* cleavage of the Si–O bond by the oxygen atom of NH₂OH in a Si(OSiH₃)₃-OH cluster representing SiO₂ in water, 3 further explicit waters, etchant at 1 mol/L, associative path: r²SCAN-D4/SMD//B3LYP-D4 (remark: this method missed its lab check; the change with temperature is unreliable) log10 of the Eyring rate constant per bond (s⁻¹) at 80 °C and 1 M etchant 0.1
* oxygen vacancy with added hydrogen and fluorine near the interface between amorphous SiO₂ and amorphous InGaZnO₄ (model 2), 1.7 Å into the amorphous SiO2 from interface 1: DFT-HSE06 (remark: one site in one model; includes a wider rearrangement of the stack; the defect moves or rebonds away from this site; not checked against measurements) passivation reaction energy, atom exchange with H₂ and F₂ molecules, negative for an exothermic reaction, with the Fermi level at mid-gap of amorphous InGaZnO₄ -4.90 eV, passivation reaction energy (negative if exothermic) from HF (Fermi level at mid-gap of amorphous InGaZnO4) -2.00 eV